DFT results

CsI4Tl (space group P2_1/c) was studied in r²SCAN+rVV10, where its CBM effective mass equals 0.75 mₑ.
LiMg$_4$Ru$_2$H$_{13}$ (space group P6$_3$/mmc) was studied in DFT (r2SCAN), where its CBM effective mass equals 0.85 mₑ.